1. amorphous SiO2 with 4.1 OH per nm², bis(ethylcyclopentadienyl)ruthenium adsorbed on a full inhibitor layer of CF3COOH (bound by CF3COOH + OH* → C2O2F3* + H2O; 3.4 per nm²), 1.45 nm² cell: rev-vdW-DF2//r2SCAN+rVV10 (remark: not checked against measurements; crowded by its periodic images; one patch of a glass that a learned potential made; the slab has a lower form) molecular ΔE$_{ads}$ (negative for binding) -0.62 eV
2. bare Mo(110) slab, MoO2Cl2 adsorbed on a full inhibitor layer of ethanethiol (bound by EtSH → C2H5S* + ½ H2; 5.9 per nm²), less one molecule per cell,, 1.54 nm² of surface per supercell: r2SCAN+rVV10 (remark: not checked against measurements; it binds more strongly between the inhibitors; the adsorbed precursor is ionized, so this holds only at about one per cell) molecular ΔE$_{ads}$ (negative for binding) -1.25 eV
3. bare Ru(0001), bis(ethylcyclopentadienyl)ruthenium adsorbed on a full inhibitor layer of butylphosphonic acid (bound by BuPO3H2 → PC4H10O3* + ½ H2; 5.7 per nm²), less one molecule per cell,, 1.57 nm² cell: r2SCAN+rVV10 (remark: not checked against measurements; the reference layer relaxed to a lower form) molecular ΔE$_{ads}$ (negative for binding) -0.71 eV
4. bare W(110) slab, (cyclopentadienyl)trimethoxohafnium adsorbed on a full inhibitor layer of acetic acid (bound by AcOH → C2H3O2* + ½ H2; 7.4 per nm²), less one molecule per cell,, 1.48 nm² of surface per supercell: optB88-vdW//r2SCAN+rVV10 (remark: not checked against measurements) molecular ΔE$_{ads}$ (negative for binding) -0.49 eV